With r2SCAN+rVV10, we obtain for a free-standing α-Al₂O₃(01-12) slab (corundum, R-3c) with 3 cation layers (indices in the a, b, c = 4.8, 4.8, 13.0 Å setting, adsorbate-free) (remark: not checked against measurements) a cation sublattice layer spacing L1–L2 (L1 at the face with the higher vacuum level E_vac) of 1.941 angstrom and a cation sublattice layer spacing L2–L3 (L1 at the face with the higher vacuum level E_vac) of 1.283 angstrom.
With harmonic transition-state theory on r2SCAN+rVV10//rev-vdW-DF2, we obtain for the dissociation step *Al(CH₂CHCH₂)(C₂H₅)₂ → *Al(CH₂CHCH₂)(C₂H₅) + *C₂H₅ on the (110) facet of RhAl terminated by both Al and Rh (remark: the same calculation in rev-vdW-DF2 missed its lab check on barriers) a log10(k1/s⁻¹), forward step, T = 200 °C of 10.8, a log10(k1/s⁻¹), forward step, T = 300 °C of 11.3, a log10(k1/s⁻¹), forward step, T = 400 °C of 11.7 and a log₁₀ of the surface reaction probability per collision from the gas phase at 300 °C of 0.0.
Calculations on H2O adsorbed on GaN(0001), with H on three in four of the top Ga atoms (undissociated, 0.95 molecules/nm²) with RPBE-D3//r2SCAN+rVV10 (remark: not checked against measurements; the slab has an unscreened polarization field) yield an Ead (negative values indicate attraction to the surface) of -1.09 eV.
With r2SCAN+rVV10, we obtain for HfCp(NMe2)3 adsorbed on α-cristobalite SiO2(101) with 4.9 single silanols per nm² (undissociated, 0.61 molecules/nm²) a minimum H-bond length, surface O-H···N (H···acceptor distance) of 1.57 angstrom, a largest change in Hf-N bond length on adsorption of 0.083 angstrom, a largest change in C-N bond length on adsorption of 0.022 angstrom and a largest change in Hf-C bond length on adsorption of -0.019 angstrom.
Calculations on the Σ5 (310)[001] symmetric tilt grain boundary in fcc Cu (pulled along its normal at 0 K with the lateral lattice held, 40-site bicrystal 3.6 Å across at its narrowest with boundaries 12 Å apart) with DFT (PBEsol) (remark: not checked against measurements) yield a change in the ideal tensile strength from the perfect crystal's (that being pulled the same way in its smallest cell) of -25.6 %.
Calculations on a Zn atom (bonded to 4 O; 3.47 Å from the defect) at an O vacancy holding one H (charge +1; as H on metal; the missing O was bonded to 1 In and 3 Zn; nearest metals Zn at 1.7 Å, In at 2.1 Å, Zn at 2.2 Å, Zn at 2.5 Å and Zn at 3.1 Å) in amorphous indium zinc oxide with an atomic In:Zn ratio of 1:3 with LAK on r2SCAN geometries (remark: such values missed their lab check; a learned potential made the glass) yield a zinc-67 quadrupolar coupling C_Q of -17.9 MHz.
With HSE06 on r2SCAN+rVV10 geometries, we obtain for a vacuum-separated Hf₀.₅Zr₀.₅O₂ (001) slab containing 4 cation planes and constructed from the tetragonal structure (space group P42/nmc) (3.6 x 3.6 x 5.2 Å reference cell for hkl, interleaved Hf and Zr planes, top and bottom surfaces each with 2 H₂O adsorbed per 26 Å² cell) (remark: not checked against measurements) a bulk energy of the parent phase with respect to monoclinic P21/c bulk of 124.3 meV per cation.
With HSE06 ΔSCF on r2SCAN geometries, we obtain for an O atom (neighbours Zn at 1.87 Å (which has 4 O), Zn at 1.99 Å (5 O), In at 2.02 Å (5 O); 3.66 Å from the defect) at an O vacancy holding one H (charge -1; as H on metal; the missing O was bonded to 1 Ga and 2 Zn; nearest metals Zn at 1.8 Å, Zn at 2.5 Å, Ga at 2.7 Å, Zn at 3.4 Å and Ga at 3.8 Å) in low-density amorphous structure of InGaZnO₄ at 5.53 grams per cubic centimetre (remark: not checked against measurements; a learned potential made the glass; metals trap two of the electrons, and in HSE06 such forms are almost never as stable as charge +1; without the cell's charged background, about 0.2 eV higher per unit of positive charge) an O 1s core-level shift (CLS) from the mean O binding energy in the pristine film of -1.07 eV.
Calculations on a C atom (in C4H12NSi; bonded to 3 H and N; one of 2 alike) of reacted SiMe2(NMe2)2 (split into C4H12NSi (on Hf and O) and C2H6N (on Hf)) on pristine monoclinic HfO₂(-111) (θ = 0.76 nm⁻²) with r2SCAN ΔSCF on r2SCAN+rVV10 geometries (remark: not checked against measurements; other products may be lower) yield a ΔBE(C 1s) relative to C bonded to 3 H and 1 N in Me2Si(NMe2)2(g) of 0.29 eV, an initial-state term of the carbon 1s core-level shift (CLS), taking carbon bonded to 3 H and N in an isolated (CH₃)₂Si[N(CH₃)₂]₂ molecule as zero of 1.41 eV and a final-state contribution to the C 1s binding-energy shift relative to C bonded to 3 H and N in gas-phase SiMe2(NMe2)2 of -1.12 eV.
With B2GP-PLYP-D3(BJ)//ωB97X-D3(BJ), we obtain for the gas-phase dissociative electron attachment e⁻ + MoI4 → MoI3 + I⁻ (remark: not checked against measurements) a minimum energy thermochemically required for the reaction at 0 K of -0.26 eV.
Calculations on the reaction SiH3SiH2* → SiH3* + SiH2* on Co/Si-terminated CoSi(100) with harmonic transition-state theory on rev-vdW-DF2 (remark: this method missed its lab check on barriers; the saddle has no imaginary mode on a rigid slab) yield a log10(k1/s⁻¹), forward step, T = 200 °C of 8.9, a log10(k1/s⁻¹), forward step, T = 300 °C of 9.6, a log10(k1/s⁻¹), forward step, T = 400 °C of 10.1 and a log10 of the reverse rate constant in s⁻¹ at 300 °C, per site at unit coverages of 11.9.
With DFT-LDA, we obtain for AlN (wurtzite), Zn content 8.33% and Hf content 8.33% of cation sites ((0001)-oriented film at +1% biaxial strain, single Al₄₀Zn₄Hf₄N₄₈ special quasirandom structure, monodomain) (remark: not checked against measurements) a piezoelectric stress constant e33 of 2.17 C m⁻², a piezoelectric stress constant e31 of -0.67 C m⁻², a piezoelectric stress constant e15 of -0.28 C m⁻² and a piezoelectric modulus e31,f of a laterally clamped film of -1.60 C m⁻².